Computed values

surface obtained by adding 6.7 Cl atoms per nm² to bare Al(110), recoil ejection of Al from the surface, kick along the outward normal to the Al atom, which has 7 Al-Al and 2 Al-Cl bonds to the surface and lies 2.08 Å below the highest atom, 0.90 nm² cell at 0 K, one trajectory after a recoil of 8.192 eV, the departing fragment being the kicked atoms with any ligands that hung on them, less any that have broken away
functional: r2SCAN molecular dynamics
sphere-integrated spin magnetization of the escaping fragment at 7.15 fs: 0.00 μB
sphere-integrated spin magnetization of the escaping fragment at 15.41 fs: 0.00 μB
sphere-integrated spin magnetization of the escaping fragment at 28.81 fs: 0.00 μB
sphere-integrated spin magnetization of the escaping fragment at 56.86 fs: 0.00 μB
sphere-integrated spin magnetization of the escaping fragment at 92.4 fs: 0.00 μB
sphere-integrated spin magnetization of the escaping fragment at 119.67 fs: 0.00 μB

surface obtained by adding 1.2 H atoms per nm² to bare W(110), recoil ejection of WH from the surface, collective kick of the WH unit (shared ligands in) along the surface normal, outward, 10 W–W and 2 H–W bonds to the surface, W at −1.10 Å relative to the highest atom, 0.85 nm² cell, 0 K, one 10.74 eV trajectory, departing species = kicked atoms with ligands that went along, minus any shed
functional: r2SCAN molecular dynamics
sphere-integrated spin magnetization of the escaping fragment at 177.79 fs: 4.38 μB
sphere-integrated spin magnetization of the escaping fragment at 239.74 fs: 4.50 μB
sphere-integrated spin magnetization of the escaping fragment at 317.54 fs: 4.53 μB

rearranged form of bare monoclinic HfO2(001), then modified (O replaced by 2 Br: 0.9 per nm²), recoil ejection of HfBr from the surface, kick along the outward normal to the group HfBr as a whole with ligands that it shared with its neighbours, which has 5 Hf-O and 2 Br-Hf bonds to the surface and whose Hf lies 1.92 Å below the highest atom, 1.06 nm² cell at 0 K, one trajectory after a recoil of 20.49 eV, the departing fragment being the kicked atoms with any ligands that hung on them, less any that have broken away
functional: r2SCAN molecular dynamics
sphere-integrated spin magnetization of the escaping fragment at 14.5 fs: 0.00 μB
sphere-integrated spin magnetization of the escaping fragment at 28.95 fs: 0.00 μB
sphere-integrated spin magnetization of the escaping fragment at 41.56 fs: 0.00 μB
sphere-integrated spin magnetization of the escaping fragment at 57.33 fs: 0.00 μB
sphere-integrated spin magnetization of the escaping fragment at 76.38 fs: 0.00 μB
sphere-integrated spin magnetization of the escaping fragment at 94.59 fs: 0.00 μB